First-principles data

clean GaAs(110) surface, surface As atom (bonded to 3 Ga, and to Ti of the adsorbate; 0.2 Å below the adsorbate-free surface's top heavy atom) beside the adsorbed product of the step Ti(NMe2)4 → Ti(NMe2)3* + NMe2*, surface coverage 0.74 nm⁻² | PBEsol ΔSCF on r2SCAN+rVV10 geometries (remark: its lab check passed, but had no case like this; its calibration, in a metal, may not carry over; the product may have lower forms) | core-level As 3d5/2 binding energy (from the vacuum level of the adsorbate-free surface, calibrated to one measured line) 45.77 eV